{"formula": "Ni3La2", "sg": "Immm, orthorhombic", "xc": "r²SCAN", "ωp [eV]": 2.81, "RMS Fermi velocity [×10⁵ m/s]": 3.34, "resistivity–mean free path product (ρλ) [×10⁻¹⁶ Ω m²]": 22.0, "minimum plasma frequency [eV]": 2.27, "largest principal plasma frequency [eV]": 3.16, "ρλ product along the best axis [×10⁻¹⁶ Ω m²]": 17.7}
{"formula": "Cu4MgY5", "sg": "P4/mmm, tetragonal", "xc": "r²SCAN", "ωp [eV]": 4.21, "RMS Fermi velocity [×10⁵ m/s]": 4.63, "resistivity–mean free path product (ρλ) [×10⁻¹⁶ Ω m²]": 13.9, "minimum plasma frequency [eV]": 3.62, "largest principal plasma frequency [eV]": 4.47, "ρλ product along the best axis [×10⁻¹⁶ Ω m²]": 12.5}
{"formula": "Pt4IrCo3", "sg": "Pmma, orthorhombic", "xc": "r²SCAN", "ωp [eV]": 3.68, "RMS Fermi velocity [×10⁵ m/s]": 3.01, "resistivity–mean free path product (ρλ) [×10⁻¹⁶ Ω m²]": 12.8, "minimum plasma frequency [eV]": 2.65, "largest principal plasma frequency [eV]": 4.71, "ρλ product along the best axis [×10⁻¹⁶ Ω m²]": 8.73}
{"formula": "Ir2Mg3P2", "sg": "Cmcm, orthorhombic", "xc": "r²SCAN", "ωp [eV]": 2.37, "RMS Fermi velocity [×10⁵ m/s]": 3.75, "resistivity–mean free path product (ρλ) [×10⁻¹⁶ Ω m²]": 35.0, "minimum plasma frequency [eV]": 1.68, "largest principal plasma frequency [eV]": 2.98, "ρλ product along the best axis [×10⁻¹⁶ Ω m²]": 23.8}